HSE run on Ag3AsSe4 [No. 215], S_Se, 1/16 substitution finished: DOS near E_F (about ±0.4 eV) = 0.194 states/eV per atom
optB88-vdW run on HfZrGe2As2 [P4mm], Sb substituting for As (5-fold site), 1 in 8 (remark: doubtful: it includes the strain energy of another functional's geometry) finished: substitution energy E_sub = 0.72 eV
GGA-PBEsol run on rutile chromium dioxide(100) surface, 4.4-Å-thick slab finished: electron work function = 5.76 eV
HSE run on Nb3B2 [No. 127], N_B, 1/12 substitution finished: DOS near E_F (about ±0.4 eV) = 0.226 states/eV per atom
LC-ωPBE run on wurtzite-stannite copper zinc silicon sulfide finished: computed largest energy gap near the Fermi level = 7.633 eV, computed E_LUMO − E_HOMO = 7.633 eV [expt.: band gap = 3.1 eV (wurtz-stannite, indirect, E parallel to c, extrapolated to 0 K)]
HSE run on Sc4N2Se3(010) surface [No. 12], 7.3-Å-thick slab finished: valence band maximum below the vacuum level = 5.31 eV
GGA-PBEsol run on Cu4YAs2(001) surface [No. 136], 9.7-Å-thick slab finished: DOS near E_F (about ±0.2 eV) = 0.366 states/eV per atom
vdW-DF3-opt2 run on InZr2N(11-20) surface [No. 166], 9.8-Å-thick slab (remark: doubtful: it includes the strain energy of another functional's geometry) finished: surface energy per unit area = 1.81 J m⁻²
AM05 run on SnNa2Br4 [No. 65] finished: computed largest energy gap near the Fermi level = 2.753 eV, computed E_LUMO − E_HOMO = 2.753 eV
GGA-PBEsol run on Al8Si(101) surface [No. 139], 10.8-Å-thick slab finished: surface energy per unit area = 1.11 J m⁻²
HSEsol run on Co2PtNi3 [Amm2], (010) surface, 7.7 Å film finished: computed E_g = 0.00 eV
GGA-PBEsol run on La8P4Se2S [C2/m] finished: B_0 = 71 GPa
r²SCAN run on MnLiNaIBr3 [No. 1] finished: average volume per atom = 33.2 Å³/atom
r²SCAN run on WZr2Si2 [No. 127] finished: average volume per atom = 17.0 Å³/atom
r²SCAN run on Sc2BaTe4 [No. 63], Pb_Sc, 1/8 substitution finished: unit-cell parameter a = 4.384 Å, lattice parameter b = 14.13 Å, c-axis length = 15.01 Å, average distance from the dopant site to its 6 nearest neighbors = 3.172 Å, ΔV/V (per-atom volumes) = 2.261 %
GGA-PBEsol run on PtV2Mn3C2 [No. 8] finished: B_0 = 272 GPa
r²SCAN run on InPd2F8 [No. 12] finished: DOS near E_F (about ±0.4 eV) = 0.221 states/eV per atom
GGA-PBEsol run on BaSiTe3(001) surface [No. 2], 7.9-Å-thick slab finished: valence band maximum below the vacuum level = 4.99 eV
HSE run on MgCd2SSe2 [Imm2], Bi substituting for Se, 1 in 10 finished: substitution energy E_sub = 3.16 eV
WC run on Zn2Ag5Ca2 [No. 123], Ga_Zn, 1/8 substitution (remark: doubtful: it includes the strain energy of another functional's geometry) finished: substitution energy E_sub = -0.41 eV
HSE run on ordered Sr0.5Ca0.5ZnSi [No. 164] (remark: doubtful: it includes the strain energy of another functional's geometry) finished: formation energy from the elements = -0.46 eV atom⁻¹
r²SCAN run on AlZn4Ti5(110) surface [No. 123], 7.9-Å-thick slab finished: surface energy per unit area = 1.76 J m⁻²
r²SCAN run on Ti3CN2 [Cmcm] finished: average volume per atom = 9.7 Å³/atom
HSE run on alpha-iron disilicide(101) surface, 4.8-Å-thick slab (remark: doubtful: it includes the strain energy of another functional's geometry) finished: surface energy per unit area = 1.70 J m⁻²
M11-L run on Ga2LaAg3O6 [No. 12] finished: computed E_g = 1.36 eV
r2SCAN+rVV10 run on CrAgSrSe3 [No. 11], Cu_Ag, 1/4 substitution finished: computed largest energy gap near the Fermi level = 0.396 eV, computed E_LUMO − E_HOMO = 0.396 eV
r²SCAN run on cubic strontium nickelate, neutral V_Ni, 40 atoms per supercell (remark: doubtful) finished: spin polarization around the Fermi energy = -21.10 %
HSEsol+SOC run on MoNb2CN2 [No. 156] finished: DOS near E_F (about ±0.4 eV) = 0.121 states/eV per atom
GGA-PBEsol run on TiNb2Mo [Fm-3m], (110) surface, 6.8 Å film finished: surface energy per unit area = 2.39 J m⁻²
r2SCAN+SOC run on Zr5Pb3P [P63/mcm] finished: DOS near E_F (about ±0.4 eV) = 0.520 states/eV per atom
GGA-PBEsol run on MoV2Nb(110) surface [No. 123], 8.7-Å-thick slab finished: DOS near E_F (about ±0.2 eV) = 1.170 states/eV per atom
DFT-LDA run on TaCo2Al [Fm-3m], (110) surface, 6.2 Å film (remark: doubtful: it includes the strain energy of another functional's geometry) finished: surface energy per unit area = 2.66 J m⁻²